Relaxed structures from a DFT study of N on O's site next to P on Si's site in HfSiO4 (I41/amd)

They can include metastable forms, forms that only their symmetry keeps from distorting, and reference structures, such as a clean host or a free molecule. Many lattices were held, and may come from another functional. Learned potentials proposed many of the starting structures, and made any amorphous part.

A supercell with the defect (30 Hf, 1 N, 119 O, 1 P and 29 Si atoms, charge +1, net moment 1 μB), relaxed in HSE06:
180
Lattice="9.8718 3.2906 8.9562 3.2906 -9.8718 -8.9562 -3.2906 9.8718 -8.9562" pbc="T T T"
O -0.001 0.429 -16.758
Si 0.002 1.644 -15.677
O 1.203 -1.645 -15.263
O 1.216 1.643 -14.595
Hf 3.289 1.652 -14.184
O 3.284 -0.433 -13.773
O 0.006 3.72 -13.099
Si 3.295 -1.645 -12.689
Hf 0.004 1.645 -12.69
O 2.084 -4.931 -12.276
O 2.083 1.644 -12.281
O 4.512 1.644 -12.287
O 2.092 -1.649 -11.601
O 4.537 -1.649 -11.639
Si 3.299 -4.933 -11.197
Si 3.298 1.641 -11.202
Hf 0.005 4.932 -11.193
O 0.004 0.431 -10.786
O 6.582 0.436 -10.829
O 0.003 2.859 -10.786
O 6.581 2.865 -10.794
O 3.3 -6.147 -10.117
O 3.304 -3.719 -10.116
O 3.301 0.425 -10.122
O 3.297 2.855 -10.119
Hf 3.294 -8.227 -9.704
Hf 3.286 -1.647 -9.696
Si 0.004 1.645 -9.705
Si 6.578 1.638 -9.724
Hf 3.295 4.926 -9.707
O 5.373 -1.651 -9.291
O 1.215 -1.647 -9.291
O -1.207 4.939 -9.289
O 1.222 4.939 -9.289
O 5.368 4.946 -9.289
O 5.378 -4.943 -8.624
O 1.219 1.647 -8.625
O 5.369 1.636 -8.638
O 7.79 1.633 -8.639
O -1.214 8.221 -8.614
Hf 3.311 -4.938 -8.218
Si 6.585 -1.649 -8.203
Hf 3.293 1.645 -8.216
Si 0.008 4.939 -8.208
Si 6.583 4.941 -8.209
O 3.295 -7.013 -7.802
O 3.293 -2.862 -7.802
O 3.293 -0.436 -7.804
O 3.296 3.736 -7.809
O 3.294 6.18 -7.776
O 6.587 -2.864 -7.128
O 6.583 -0.434 -7.13
O 0.003 3.726 -7.127
O 6.586 3.723 -7.133
O 0.013 6.156 -7.126
O 6.577 6.156 -7.126
Hf 6.591 -4.94 -6.718
Si 3.294 -1.649 -6.719
Hf 0.005 1.646 -6.721
Hf 6.579 1.643 -6.726
Si 3.295 4.942 -6.717
Hf -0.054 8.228 -6.706
O 2.092 -4.938 -6.305
O 4.514 -4.936 -6.309
O 2.081 1.636 -6.311
O 4.506 1.636 -6.315
O 8.654 1.645 -6.314
O 2.11 8.268 -6.234
O 4.478 8.267 -6.233
O 2.08 -1.652 -5.638
O 4.508 -1.651 -5.639
O 8.663 -1.641 -5.637
O 2.08 4.918 -5.636
O 4.509 4.918 -5.636
O 8.66 4.938 -5.64
P 3.294 8.291 -5.253
Si 3.308 -4.939 -5.222
Hf 6.585 -1.646 -5.229
Si 3.294 1.618 -5.232
Si 9.859 1.647 -5.224
Hf 0.001 4.929 -5.227
Hf 6.588 4.929 -5.228
O 6.588 -6.148 -4.814
O 6.587 -3.722 -4.813
O 0.003 0.434 -4.814
O 6.582 0.431 -4.817
O 0.007 2.86 -4.812
O 6.58 2.858 -4.816
O 0.007 7.017 -4.821
O 6.58 7.019 -4.822
O 3.294 9.468 -4.264
N 3.293 7.045 -4.195
O 3.295 -3.728 -4.139
O 9.878 -3.708 -4.14
O 3.295 0.412 -4.144
O 9.873 0.436 -4.141
O 3.296 2.827 -4.145
O 9.87 2.86 -4.145
Si 6.587 -4.934 -3.732
Hf 3.293 -1.656 -3.731
Hf 9.877 -1.637 -3.73
Si 0.004 1.645 -3.731
Si 6.583 1.643 -3.736
Hf 3.295 4.858 -3.732
Si 6.584 8.229 -3.734
O 1.215 -1.647 -3.321
O 5.369 -1.65 -3.325
O 7.801 -1.643 -3.325
O 1.224 4.943 -3.323
O 5.365 4.945 -3.324
O 7.795 4.942 -3.326
O 5.371 1.641 -2.65
O 7.796 1.645 -2.652
O 5.342 8.225 -2.683
O 5.374 -4.937 -2.648
O 7.799 -4.933 -2.648
O 1.218 1.64 -2.65
O 7.787 8.226 -2.645
Si 6.585 -1.646 -2.255
Hf 9.876 -4.918 -2.231
Hf 3.294 1.621 -2.233
Hf 9.874 1.648 -2.239
Si 6.583 4.943 -2.243
Hf 3.295 8.216 -2.191
O 3.301 -2.866 -1.817
O 9.868 -2.85 -1.816
O 3.303 -0.444 -1.817
O 9.868 -0.427 -1.817
O 3.298 3.704 -1.827
O 3.297 6.136 -1.831
O 6.586 -2.852 -1.159
O 6.584 -0.438 -1.161
O 6.583 3.727 -1.166
O 6.58 6.156 -1.161
O 6.574 10.299 -1.167
Hf 6.584 1.658 -0.755
Si 3.296 -1.655 -0.734
Si 9.873 -1.638 -0.734
Si 3.301 4.924 -0.748
Hf 6.594 8.227 -0.74
O 11.086 -4.928 -0.335
O 2.082 1.633 -0.335
O 4.511 1.633 -0.333
O 8.659 1.644 -0.336
O 4.506 8.224 -0.334
O 11.092 -1.641 0.344
O 4.513 4.928 0.334
O 8.662 4.935 0.333
O 4.505 -1.649 0.366
O 8.664 -1.642 0.366
Hf 6.584 -1.641 0.682
Si 3.295 1.639 0.747
Si 9.872 1.644 0.746
Hf 6.588 4.94 0.743
Hf 6.566 11.518 0.734
O 6.585 2.857 1.141
O 6.586 0.417 1.166
O 6.588 7.018 1.155
O 6.585 9.443 1.153
O 3.297 0.424 1.831
O 9.87 0.429 1.828
O 3.292 2.853 1.826
O 9.878 2.858 1.826
Hf 9.932 -1.642 2.25
Si 6.584 1.652 2.228
Si 6.586 8.231 2.238
O 5.375 4.943 2.648
O 7.801 4.944 2.648
O 5.371 1.667 3.312
O 7.797 1.668 3.312
O 7.8 8.235 3.319
Hf 9.879 1.654 3.728
Si 6.588 4.959 3.727
O 9.884 -0.432 4.137
O 6.586 3.745 4.812
Hf 6.584 1.712 5.205
O 8.657 1.645 5.625
O 8.661 4.939 6.306
Si 9.87 1.644 6.711
O 9.868 2.855 7.795
